According to r2SCAN+rVV10, Pd2I5Br in #2 has a density of 6.29 g/cm³, an energy above competing phases of 15 meV/atom and a cohesive energy of 2.42 eV/atom.
At the r2SCAN level, Mn2Li4As3 in #21 shows a density of 3.72 g/cm³, an energy above competing phases of 25 meV/atom, a cohesive energy of 3.07 eV/atom and a states at Fermi level of 0.22 per eV per atom.
According to r2SCAN+rVV10, SnSr2K4As4 in #185 has a density of 3.48 g/cm³, an energy above competing phases of -22 meV/atom and a cohesive energy of 2.97 eV/atom.
At the r2SCAN level, Ni12La2Si5 in #166 (spin-unpolarized) shows a density of 7.57 g/cm³, a cohesive energy of 4.99 eV/atom and a states at Fermi level of 0.67 per eV per atom.